First-principles data

- Mn23B6 [Fm-3m], at 1.5 GPa: PBEsol+DMFT maximum long-time d-shell magnetic moment in the paramagnetic phase 2.517 Bohr magnetons, largest unscreened (instantaneous) d-shell local moment 2.973 Bohr magnetons
- Sn₃O [P4/mmm]: r2SCAN (remark: doubtful) electronic DOS in a window of about ±0.2 eV centered on the Fermi energy 0.358 states/eV per atom, ⟨v_F⟩ 9.146 10⁵ m/s
- BaVNiAs₂ [I-4m2], 120° spin spiral: PBEsol electronic DOS in a window of about ±0.4 eV centered on the Fermi energy 0.581 states/eV per atom, maximum atom-resolved spin moment 1.114 Bohr magnetons, ΔE vs. the state converged from a ferromagnetic initial guess 4.978 meV per V atom
- NiCo₃Ge₃Si [R3], under biaxial strain of -1.6% in the (10-10) plane: r2SCAN lattice constant c 7.732 Å, ρ 8.663 g/cc, average nearest-neighbour interatomic distance 2.333 Å, shortest Ge–neighbor distance in the first coordination shell 2.344 Å, maximum distance from Ge to its first-shell neighbors 2.881 Å, strain perpendicular to the (10-10) plane 1.350 %
- C5H8N4O4 [Cc]: LDA calculated direct gap E_g,dir 3.271 eV
- SrB₂O₃F₂ [P31m]: r2SCAN incompressibility 97 GPa
- Na₄Ba₂SrCaBi₄ [C2/m]: PBEsol (remark: without LO-TO splitting) highest optical phonon frequency at Γ 214 cm-1
- HfMo₃V₂N₆ [P3m1]: vdW-DF2 electronic DOS in a window of about ±0.4 eV centered on the Fermi energy 0.531 states/eV per atom
- Fe₅Co₂Ni [Cmm2], -2% strain applied along the [100] axis: PBEsol maximum distance from Fe to its first-shell neighbors 2.431 Å, mean transverse strain ε_trans 0.868 %
- AgGa₆Sn [Cmmm], Cmmm-ordered: MACE-MPA-0 (machine-learned potential) volume 20.0 A^3/atom
- ScIn₃S₆ [R-3]: PET-OMat-S (machine-learned potential) volume 22.5 A^3/atom
- Ta₃TiC₂Ge₂ [P3m1]: PBEsol c33 305.7 GPa, c44 169.7 GPa, VRH Poisson's ratio 0.298, polycrystalline longitudinal elastic wave velocity v_l 5.409 km/s, transverse sound velocity v_t of the polycrystalline aggregate 2.904 km/s, Debye temperature Θ_D from the average sound velocity 403.4 K